unsupported (100) nanosheet comprising 7 cationic layers of antipolar Pbca-HfO2, clean slab, indexed to a 10.0 × 5.2 × 5.0 Å bulk cell / r2SCAN+rVV10 (remark: this method missed its lab check) / expansion (+) or contraction (−) of the 1–2 cation layer spacing relative to bulk (numbering starts at the face with the higher vacuum level): -2.3 % / expansion (+) or contraction (−) of the 2–3 cation layer spacing relative to bulk (numbering starts at the face with the higher vacuum level): 0.1 % / expansion (+) or contraction (−) of the 3–4 cation layer spacing relative to bulk (numbering starts at the face with the higher vacuum level): -0.1 % / expansion (+) or contraction (−) of the 4–5 cation layer spacing relative to bulk (numbering starts at the face with the higher vacuum level): 0.0 % / expansion (+) or contraction (−) of the 5–6 cation layer spacing relative to bulk (numbering starts at the face with the higher vacuum level): -1.0 % / expansion (+) or contraction (−) of the 6–7 cation layer spacing relative to bulk (numbering starts at the face with the higher vacuum level): 5.0 %
amorphous In-Ga-Zn oxide (In:Ga:Zn = 1:1:4), In atom (bonded to 5 O; 3.67 Å from the defect) at interstitial H (charge -1; as H on metal; nearest metals Zn at 1.7 Å, In at 1.8 Å, Zn at 2.6 Å, Ga at 3.2 Å and Zn at 3.2 Å) / r²SCAN (remark: such values missed their lab check, which had only other elements; a learned potential made the glass; usually not the lowest form at this charge) / ¹¹⁵In quadrupole coupling C_Q (eQV_zz/h): -273 MHz / quadrupole asymmetry parameter η: 0.66
amorphous In-Zn oxide (In:Zn = 1:3), Zn atom (bonded to 4 O; 2.92 Å from the defect) at an O vacancy (charge +2; the missing O was bonded to 3 In and 1 Zn; nearest metals In at 2.0 Å, In at 2.2 Å, In at 2.6 Å, Zn at 2.8 Å and Zn at 2.9 Å) / r²SCAN (remark: not checked against measurements; a learned potential made the glass; includes a lasting rearrangement of the glass; without the cell's charged background, about 0.2 eV higher per unit of positive charge; with the core hole its sign may differ) / Zn 1s binding energy shift without final-state effects, relative to the Zn average in the defect-free film: 0.19 eV / initial-state zinc 1s core-electron binding energy minus that of the same atom without the defect: 0.03 eV
amorphous InGaZnO4 cooled from the melt at 3 K/ps, In atom (with a share of the trapped electrons; neighbours O at 2.09, 2.20, 2.37 and 2.59 Å; nearest metal Ga at 2.75 Å; 2.71 Å from the defect) at interstitial H (charge -1; as a hydroxyl; nearest metals Zn at 2.2 Å, In at 2.6 Å, Ga at 2.6 Å, In at 2.7 Å and In at 2.8 Å) / r²SCAN (remark: such values missed their lab check, which had only other elements; a learned potential made the glass; metals trap two of the electrons, and in HSE06 such forms are almost never as stable as charge +1; includes a lasting rearrangement of the glass) / ¹¹⁵In quadrupole coupling C_Q (eQV_zz/h): -420 MHz / quadrupole asymmetry parameter η: 0.77